DFT results

Ir2Se5TeV (Cm, no. 8) was studied in r²SCAN, where its magnetic moment per atom equals 0.23 μB/atom.
Within r²SCAN, Fe6GaGe (Fm-3m) is found to have a magnetic moment per atom of 1.86 μB/atom.
Within GGA-PBEsol, the (10-10) surface of LiIrF6 (R-3) (4.5 Å film) is found to have a magnetic moment per atom of 0.25 μB/atom.
a (10-11)-oriented CoIr2Ti4 surface (R-3m, no. 166) (10.9-Å-thick slab) was studied in DFT-LDA, where its magnetic moment per atom equals 0.00 μB/atom.
Within AM05, NaTl2CrCl6 (P-3m1) is found to have a magnetic moment per atom of 0.30 μB/atom.
Within WC, a (001)-oriented Al3Fe2 surface (I4/mmm, no. 139) (14.2-Å-thick slab) is found to have a magnetic moment per atom of 0.00 μB/atom.
Within r²SCAN+rVV10, the (110) surface of NiVO4 (C2/c) (13.6 Å film) (remark: doubtful: the run may have ended in a false, metastable or unconverged electronic or spin state) is found to have a magnetic moment per atom of 0.22 μB/atom.
Within HSE12s, a (110)-oriented FeNiZn2 surface (P4/mmm, no. 123) (5.5-Å-thick slab) is found to have a magnetic moment per atom of 0.88 μB/atom.